Computed values

Calculations on orthorhombic Zn$_3$MnO$_4$ (#31) with r2SCAN+U shifted to the HSE06 gap yield a refractive index at 589 nm for light polarized along a of 2.03, a refractive index n$_b$ at 589 nm of 2.05 and a refractive index for 589 nm light polarised parallel to the c-axis of 2.14.
With r2SCAN shifted to the HSE06 gap, we obtain for orthorhombic Rb$_2$MoO$_2$F$_4$ (#40) a photon energy at which the direct absorption coefficient reaches 1 μm⁻¹ of 5.24 eV, a calculated energy difference ΔE (absorption onset minus band gap) of 0.12 eV, a photon energy at which the direct absorption coefficient reaches 10 μm⁻¹ of 6.12 eV, a linear absorption coefficient (direct transitions, 589 nm) of 0.00 per μm and a photovoltaic efficiency limit of a 0.5 μm film from direct optical transitions of 0.0 %.
With r²SCAN, we obtain for cubic UAu$_2$In (#225) a Fermi-level density of states of 0.58 per eV per atom.
Calculations on tetragonal PdZnInGa (#107) with r²SCAN yield a ρλ product along the least favorable axis of 10.5 ×10⁻¹⁶ Ω m².
With r²SCAN, we obtain for cubic Sc$_4$Rh$_7$Sb$_6$ (#229) a N(E$_F$) with SOC of 0.51 per eV per atom.
With r2SCAN+rVV10, we obtain for Na2MnCrTe4 (P2/m) a plasma energy of 1.85 eV, a √⟨v_F²⟩ of 3.54 ×10⁵ m/s, a figure of merit ρ$_{0λ}$ of 55.0 ×10⁻¹⁶ Ω m², a smallest intraband plasma frequency of 1.29 eV, a maximum Drude plasma frequency of 2.14 eV and a ρλ along the most favorable axis of 42.0 ×10⁻¹⁶ Ω m².
With r2SCAN+U, we obtain for ZnFeP2O7 (P21/c) an effective electron mass at 6° to the a* axis of 5.1 m_0, an effective mass of electrons along the crystallographic b axis of 7.0 m_0 and a m$_e$* (6° from [001]) of 7.3 m_0.
Calculations on orthorhombic Rb$_2$Ni$_2$PtS$_4$ (#69) with r2SCAN + spin-orbit coupling yield a valence-band spin-splitting energy of 0.00 meV, a k-linear spin-splitting coefficient of the valence band of 0.00 eV Å, a CB spin splitting of 0.00 meV and a CB spin-splitting coefficient α of 0.00 eV Å.
With r²SCAN, we obtain for tetragonal Cu$_2$PdAlSe$_4$ (#121) an imaginary part of the interband dielectric function at 3 eV of 0.46 and an imaginary part of the interband dielectric function at 5 eV of 8.0.
With r²SCAN, we obtain for orthorhombic LiZn$_5$F$_{12}$ (#65) a d$_{NN}$(Zn–F) of 1.95 Å and a d$_{NN}$(Li–F) of 2.00 Å.
Calculations on orthorhombic K$_2$MgSiO$_4$ (#29) with r²SCAN yield a volume of 15 Å^3/atom.
With r²SCAN, we obtain for trigonal Mo$_2$Zn (#164) a closest Mo–Mo contact distance of 2.66 Å and a closest Zn–Zn contact distance of 2.66 Å.